{"compound": "P-6m2 MoP(0001) grown on P3221 SiO2(10-10)", "method": "r2SCAN+rVV10", "remark": "this method failed a lab check: work of separation", "interfacial work of separation [J/m²]": 2.44}
{"compound": "Sr3Ag", "space_group": "P4/mmm", "method": "r2SCAN meta-GGA", "electronic DOS at the Fermi energy [per eV per atom]": 0.55}
{"compound": "BaCuSF", "space_group": "P4/nmm", "system": "on the r2SCAN structure", "method": "G₀W₀@PBE", "calculated direct band gap [eV]": 3.05, "lab value": "band gap 3.2 eV (P4/nmm, 298 K, bulk, undoped)"}
{"compound": "hexagonal MnCoSi", "space_group": "P-62m, hexagonal", "method": "r2SCAN with spin–orbit coupling", "magneto-crystalline anisotropy energy density K_MCA [MJ/m³]": -0.14, "anisotropy energy E_ani [meV per magnetic atom]": -0.015}